DFT results

Within DFT (r2SCAN), the (111) surface of SrTiO3 in Pm-3m (cubic perovskite structure, 15.8 Å slab, relaxed in the 1×1 cell, a cut that shares one atomic plane's atoms between the two sides, with O outermost on one side and Sr and O on the other, on the side cut with Sr and O outermost, for the O atom 2.14 Å below the outermost atom) (remark: in r2SCAN the structure is unstable, or nearly so, even before it's strained; may depend on the slab's thickness) is found to have an out-of-plane displacement Δz from the bulk site (positive outward) of 0.35 angstrom, an in-plane displacement from the bulk position of 0.31 angstrom, a q_Bader of -1.36 e and a minimum O-Ti distance of 1.916 angstrom.
The (101) surface of tantalum trialuminide in I4/mmm, tetragonal (D022 structure, 17.5 Å slab, relaxed in the 1×1 surface cell, cleaved between planes 0.87 Å apart, Al-terminated on both faces, on one of the two faces, Al atom 1.61 Å below the outermost atom) was studied in DFT (r2SCAN) (remark: r2SCAN probably overstates the clean faces' magnetism), where its out-of-plane displacement Δz from the bulk site (positive outward) equals 0.07 angstrom, its in-plane displacement from the bulk position equals 0.06 angstrom, its q_Bader equals 0.57 e, its minimum Al-Al distance equals 2.644 angstrom and its atomic magnetic moment equals 0.00 μ_B.
The (10-10) surface of Al3Pd2 in P-3m1, trigonal (D513 structure, 18.2 Å slab, relaxed in the 1×1 cell, cut between atomic planes 1.22 Å apart, with Al outermost on one side and Pd and Al on the other, on the side cut with Pd and Al outermost, for the outermost Pd atom) was studied in DFT (r2SCAN), where its out-of-plane displacement Δz from the bulk site (positive outward) equals -0.17 angstrom, its in-plane displacement from the bulk position equals 0.00 angstrom, its q_Bader equals -1.92 e and its minimum Pd-Al distance equals 2.43 angstrom.
The (110) surface of VAl3 in I4/mmm (D022 structure, 15.9 Å slab, relaxed in the 1×1 cell, cut between atomic planes 1.32 Å apart, with Al outermost on one side and V and Al on the other, on the side cut with Al outermost, for the outermost Al atom) was studied in DFT (r2SCAN) (remark: r2SCAN probably overstates the clean faces' magnetism), where its out-of-plane displacement Δz from the bulk site (positive outward) equals -0.05 angstrom, its in-plane displacement from the bulk position equals 0.00 angstrom, its q_Bader equals -0.19 e, its minimum Al-Al distance equals 2.596 angstrom and its atomic magnetic moment equals 0.00 μ_B.
Within DFT-PBEsol, the open step along [11-2] on the (111) surface of CoSi2 (fluorite structure, unreconstructed, terrace ending in a whole Si-Co-Si layer, one layer high, from the vicinal (597) surface with terraces 13.2 Å wide, lowest-energy edge termination in PBEsol at midway chemical potentials, whose least coordinated atom is Si with 5 neighbours, with 1 more Si atom per period than the crystal and its terraces would have, for the Si atom with 5 neighbours within 2.76 Å) is found to have a displacement u⊥ from the bulk lattice site (normal to the vicinal plane, positive outwards) of -0.21 angstrom and a mean bond-length relaxation (d − d_bulk)/d_bulk of -3.4 %.
The (110) surface of titanium dioxide in I4_1/amd, tetragonal (anatase structure, 16.0 Å slab, relaxed in the 1×1 cell, cut between atomic planes 1.34 Å apart, with Ti and O outermost on both sides, for the O atom 1.24 Å below the outermost atom) was studied in DFT (r2SCAN) (remark: may depend on the slab's thickness; the clean faces are a reconstruction, which may need heat to form), where its out-of-plane displacement Δz from the bulk site (positive outward) equals -0.03 angstrom, its in-plane displacement from the bulk position equals 0.39 angstrom, its q_Bader equals -1.20 e and its minimum O-Ti distance equals 1.858 angstrom.
Within DFT (r2SCAN), the (001) surface of titanium disilicide in Cmcm, orthorhombic (C49 structure, axes a < c < b, 17.8 Å slab, relaxed in the 1×1 cell, cut between atomic planes 1.78 Å apart, with Ti and Si outermost on both sides, for the Ti atom 1.87 Å below the outermost atom) is found to have an out-of-plane displacement Δz from the bulk site (positive outward) of 0.02 angstrom, an in-plane displacement from the bulk position of 0.03 angstrom, a q_Bader of 1.25 e and a minimum Ti-Si distance of 2.579 angstrom.
The (10-11) surface of lithium tantalate in R3c, rhombohedral (LiNbO3-type, slab thickness 16.9 Å, relaxation in 1×1 periodicity, corrugated cleavage interlocking by 0.60 Å, O outermost on each face, Ta lying 1.58 Å under the outermost atom of one face) was studied in DFT (r2SCAN) (remark: may depend on the slab's thickness; the slab may have begun to change phase, so it may depend on the thickness), where its out-of-plane displacement Δz from the bulk site (positive outward) equals -0.47 angstrom, its in-plane displacement from the bulk position equals 0.32 angstrom, its q_Bader equals 2.75 e and its minimum Ta-O distance equals 1.792 angstrom.
Within DFT-PBEsol, a kink in the [1-11]-oriented step on the (110) surface of nickel monoaluminide in Pm-3m, cubic (unreconstructed vicinal (6 5 -2) surface, kink spacing 8.3 Å, terrace width 7.7 Å, kink with 0.5 extra Al atoms relative to bulk and terraces, Ni atom with 12 neighbours within 2.98 Å) is found to have a displacement u⊥ from the bulk lattice site (normal to the vicinal plane, positive outwards) of 0.02 angstrom, a mean bond-length relaxation (d − d_bulk)/d_bulk of -0.2 % and a mean energy of the filled d states (EF set to zero) of -2.16 eV.
The (0001) surface of aluminum nitride in P6_3mc, hexagonal (wurtzite structure, 19.9 Å slab, relaxed in the 1×1 cell, cut between atomic planes 1.90 Å apart, with Al outermost on one side and N on the other, on the side cut with N outermost, for the N atom 2.33 Å below the outermost atom) was studied in DFT (r2SCAN) (remark: may depend on the slab's thickness), where its out-of-plane displacement Δz from the bulk site (positive outward) equals -0.05 angstrom, its in-plane displacement from the bulk position equals 0.00 angstrom, its q_Bader equals -2.37 e, its minimum N-Al distance equals 1.872 angstrom and its atomic magnetic moment equals 0.07 μ_B.
Within DFT (r2SCAN), the (100) surface of AuCu3 in Pm-3m, cubic (L12 structure, 18.7 Å slab, relaxed in the 1×1 cell, cut between atomic planes 1.87 Å apart, with Cu outermost on one side and Cu and Au on the other, on the side cut with Cu outermost, for the Au atom 1.80 Å below the outermost atom) is found to have an out-of-plane displacement Δz from the bulk site (positive outward) of 0.01 angstrom, an in-plane displacement from the bulk position of 0.00 angstrom, a q_Bader of -0.55 e and a minimum Au-Cu distance of 2.594 angstrom.
The (10-11) surface of rhenium in P6_3/mmc, hexagonal (16.8 Å thick slab, relaxed (1×1) surface cell, cleaved between planes 1.75 Å apart, topmost Re atom) was studied in DFT (r2SCAN) (remark: in r2SCAN the structure is unstable, or nearly so, even before it's strained), where its out-of-plane displacement Δz from the bulk site (positive outward) equals -0.07 angstrom, its in-plane displacement from the bulk position equals 0.05 angstrom, its q_Bader equals -0.09 e and its minimum Re-Re distance equals 2.601 angstrom.